LaMgGa6 (Pmm2, no. 25)
functional: r²SCAN
absorption of a small sphere in water (400 to 700 nm): 9.4 μm²/μm³
absorption of a small sphere in water (700 to 1350 nm): 2.4 μm²/μm³

Y3Ag2Ga (P4/mmm, no. 123)
functional: r²SCAN
absorption of a small sphere in water (400 to 700 nm): 23 μm²/μm³
absorption of a small sphere in water (700 to 1350 nm): 6.3 μm²/μm³

TiAuZn (P63/mmc, no. 194)
functional: r²SCAN
absorption of a small sphere in water (400 to 700 nm): 19 μm²/μm³
absorption of a small sphere in water (700 to 1350 nm): 3.9 μm²/μm³

Ti2Nb2In (C2/m)
functional: r²SCAN
absorption of a small sphere in water (400 to 700 nm): 12 μm²/μm³
absorption of a small sphere in water (700 to 1350 nm): 3.8 μm²/μm³

RhPtSb4 (P21/c, no. 14)
functional: r²SCAN
absorption of a small sphere in water (400 to 700 nm): 9.1 μm²/μm³
absorption of a small sphere in water (700 to 1350 nm): 3.9 μm²/μm³

Ag2Au3Zn6 (Cmmm)
functional: r²SCAN
absorption of a small sphere in water (400 to 700 nm): 13 μm²/μm³
absorption of a small sphere in water (700 to 1350 nm): 2.9 μm²/μm³

Fe3Al (triiron aluminide) (I4/mmm, no. 139)
functional: r²SCAN
absorption of a small sphere in water (400 to 700 nm): 17 μm²/μm³
absorption of a small sphere in water (700 to 1350 nm): 6.1 μm²/μm³

Ba2Ge3Si (Fmmm, no. 69)
functional: r²SCAN
absorption of a small sphere in water (400 to 700 nm): 18 μm²/μm³
absorption of a small sphere in water (700 to 1350 nm): 8.6 μm²/μm³

VNi6 (R-3m)
functional: r²SCAN
absorption of a small sphere in water (400 to 700 nm): 12 μm²/μm³
absorption of a small sphere in water (700 to 1350 nm): 2.5 μm²/μm³

TaCo (P63/mmc, no. 194)
functional: r²SCAN
absorption of a small sphere in water (400 to 700 nm): 11 μm²/μm³
absorption of a small sphere in water (700 to 1350 nm): 3.4 μm²/μm³

Zr8CO3 (C2/m, no. 12)
functional: r²SCAN
absorption of a small sphere in water (400 to 700 nm): 17 μm²/μm³
absorption of a small sphere in water (700 to 1350 nm): 5.1 μm²/μm³

La2Pd4CuAl3 (P-4m2, no. 115)
functional: r²SCAN
absorption of a small sphere in water (400 to 700 nm): 28 μm²/μm³
absorption of a small sphere in water (700 to 1350 nm): 5.1 μm²/μm³

Ti6Co2Ir (Immm, no. 71)
functional: r²SCAN
absorption of a small sphere in water (400 to 700 nm): 10 μm²/μm³
absorption of a small sphere in water (700 to 1350 nm): 3.4 μm²/μm³

Sr4IrGa3 (Pmm2, no. 25)
functional: r²SCAN
absorption of a small sphere in water (400 to 700 nm): 23 μm²/μm³
absorption of a small sphere in water (700 to 1350 nm): 8.1 μm²/μm³

SrAg2Al5 (Immm, no. 71)
functional: r²SCAN
absorption of a small sphere in water (400 to 700 nm): 10 μm²/μm³
absorption of a small sphere in water (700 to 1350 nm): 4.6 μm²/μm³

Pd9AuAl2 (P4/mmm, no. 123)
functional: r²SCAN
absorption of a small sphere in water (400 to 700 nm): 19 μm²/μm³
absorption of a small sphere in water (700 to 1350 nm): 4.2 μm²/μm³